Calculated properties

Calculations on trigonal strontium digermanide with r2SCAN yield an optical absorption per unit volume of a small spherical particle in water between 400 and 700 nm of 9.0 μm²/μm³ and an optical absorption per unit volume of a small spherical particle in water between 700 and 1350 nm of 2.4 μm²/μm³.
With r²SCAN+U, we obtain for bilayer manganite Mn₂LaSr₂O₇ an optical absorption per unit volume of a small spherical particle in water between 400 and 700 nm of 8.5 μm²/μm³ and an optical absorption per unit volume of a small spherical particle in water between 700 and 1350 nm of 19 μm²/μm³.
With r2SCAN, we obtain for Cu₃YSi₂ (space group C2/m) an optical absorption per unit volume of a small spherical particle in water between 400 and 700 nm of 18 μm²/μm³ and an optical absorption per unit volume of a small spherical particle in water between 700 and 1350 nm of 6.9 μm²/μm³.
Calculations on Ta₃Ti₃N (space group Fd-3m) with r2SCAN yield an optical absorption per unit volume of a small spherical particle in water between 400 and 700 nm of 12 μm²/μm³ and an optical absorption per unit volume of a small spherical particle in water between 700 and 1350 nm of 4.1 μm²/μm³.
With r2SCAN, we obtain for Mg4AlSn (space group P4/mmm) an optical absorption per unit volume of a small spherical particle in water between 400 and 700 nm of 6.9 μm²/μm³ and an optical absorption per unit volume of a small spherical particle in water between 700 and 1350 nm of 8.6 μm²/μm³.
Calculations on SrMg5Ir2 (space group Immm) with r2SCAN yield an optical absorption per unit volume of a small spherical particle in water between 400 and 700 nm of 23 μm²/μm³ and an optical absorption per unit volume of a small spherical particle in water between 700 and 1350 nm of 5.9 μm²/μm³.
Calculations on Mo₂VTaB₄ (space group Amm2) with r2SCAN yield an optical absorption per unit volume of a small spherical particle in water between 400 and 700 nm of 14 μm²/μm³ and an optical absorption per unit volume of a small spherical particle in water between 700 and 1350 nm of 5.1 μm²/μm³.
With r2SCAN, we obtain for Pd₈TiSb₂ (space group Immm) an optical absorption per unit volume of a small spherical particle in water between 400 and 700 nm of 13 μm²/μm³ and an optical absorption per unit volume of a small spherical particle in water between 700 and 1350 nm of 3.6 μm²/μm³.
With r2SCAN, we obtain for GaCaN (space group P4/nmm) an optical absorption per unit volume of a small spherical particle in water between 400 and 700 nm of 28 μm²/μm³ and an optical absorption per unit volume of a small spherical particle in water between 700 and 1350 nm of 6.6 μm²/μm³.
With r2SCAN, we obtain for Ca3In2Ga4 (space group C2/m) an optical absorption per unit volume of a small spherical particle in water between 400 and 700 nm of 13 μm²/μm³ and an optical absorption per unit volume of a small spherical particle in water between 700 and 1350 nm of 4.2 μm²/μm³.
With r2SCAN, we obtain for RhRu₃Ti₄ (space group Pmmm) an optical absorption per unit volume of a small spherical particle in water between 400 and 700 nm of 7.1 μm²/μm³ and an optical absorption per unit volume of a small spherical particle in water between 700 and 1350 nm of 3.8 μm²/μm³.
Calculations on ScMgTi2N (space group P4/mmm) with r2SCAN yield an optical absorption per unit volume of a small spherical particle in water between 400 and 700 nm of 17 μm²/μm³ and an optical absorption per unit volume of a small spherical particle in water between 700 and 1350 nm of 5.9 μm²/μm³.